Calculated properties

gallium arsenide (GaAs), Ga on the As site, charge -1, spin 1/2, about C3v symmetry, nucleus: As with 4 Ga at 2.44 to 2.48 Å, 3.95 Å from the atom with the most spin, mean of 3 alike | DFT-HSE06 (remark: the isotropic part lacks core polarization; in a test radical the isotropic part was over 25% off the all-electron value) | ⁷⁵As principal hyperfine coupling constant of smallest magnitude: 25.7 MHz | intermediate-magnitude principal value of the ⁷⁵As hyperfine tensor: 26.6 MHz | ⁷⁵As A-tensor principal value A_3 (ordered by increasing magnitude): 65.5 MHz